Formula	Space group	Case	Theory	Density of states N(E) averaged over approximately E<sub>F</sub> ± 0.4 eV [states/eV per atom]
ThWB<sub>4</sub>	Cmmm	-	PBEsol	0.311
BaMg<sub>2</sub>Zn<sub>2</sub>Si<sub>3</sub>	P-4m2	La at the Ba position (La<sub>Ba</sub>), sublattice concentration 1/4	r2SCAN	0.139